Si: the Si(001) surface with 2 O and 4 H added, and 2 Si removed, structure b7f190; PBEsol; energy from the start -0.30 eV